Within DFT (PBE), WC-type WN (112̄0) (4.3 Å thick film) is found to have a γ_surf of 1.91 J/m2.

Si₂CN₄ (100) in Aea2, No. 41 (5.5 Å thick film) was studied in non-SCC DFTB (tight binding), where its γ_surf equals 0.69 J/m2.

TiNbN₂ (112̄0) in P3m1, No. 156 (8.0 Å thick film) was studied in DFT (r2SCAN) (remark: doubtful: it includes the strain energy of another functional's geometry), where its γ_surf equals 1.34 J/m2.

Within RPBE, B1 ZrN (001) (9.2 Å thick film) is found to have a γ_surf of 1.36 J/m2.

Pt₂Si₃ (0001) in P6₃/mmc, No. 194 (6.1 Å thick film) was studied in rSCAN (remark: doubtful: it includes the strain energy of another functional's geometry), where its γ_surf equals 1.25 J/m2.

Within PET-OMat-S (machine-learned potential), Zn₂CuNi (110) in Pmmm, No. 47 (10.4 Å thick film) is found to have a γ_surf of 1.22 J/m2.

β-Co (001) (5.2 Å thick film) was studied in revPBE (remark: doubtful: it includes the strain energy of another functional's geometry), where its γ_surf equals 2.67 J/m2. Experiment gives Co (Fm-3m) a mean surface energy of 2.282 J/m² (high temperature, near melting point).

The (11-20) surface of Sn2SSe in R-3m (4.1 Å film) was studied in DFT (PBEsol), where its γ_surf equals 0.21 J/m2.

ordered In₀.₅Ga₀.₅Bi (112̄0) in P3m1, No. 156 (6.9 Å thick film) was studied in DFT (PBEsol), where its γ_surf equals 0.30 J/m2.

Within DFT (PBE), CuCo (112̄0) in P6̄m2, No. 187 (4.9 Å thick film) (remark: doubtful: it includes the strain energy of another functional's geometry) is found to have a γ_surf of 2.48 J/m2.

The (001) surface of RuIn3 in P42/mnm (3.6 Å film) was studied in DFT (PBE) (remark: doubtful: it includes the strain energy of another functional's geometry), where its γ_surf equals 1.17 J/m2.

NiPdCoFe₃ (010) in Amm2, No. 38 (7.3 Å thick film) was studied in DFT (LDA) (remark: doubtful: it includes the strain energy of another functional's geometry), where its γ_surf equals 2.98 J/m2.

zinc blende InN (110) (10.6 Å thick film) was studied in r²SCAN+D3(BJ) (remark: doubtful: it includes the strain energy of another functional's geometry), where its γ_surf equals 1.72 J/m2.

Within DFT (PBEsol), BiIn (001) in P4/nmm, No. 129 (19.6 Å thick film) is found to have a γ_surf of 0.30 J/m2.

Within PET-OMAD-S (machine-learned potential), MoWC (112̄0) in P3m1, No. 156 (7.6 Å thick film) is found to have a γ_surf of 3.38 J/m2.

zinc blende GaN (110) (4.9 Å thick film) was studied in Tersoff (force field), where its γ_surf equals 2.15 J/m2.